r²SCAN run on Ac3GeS2 [Immm], (001) surface finished: specific surface energy = 0.8 J/m²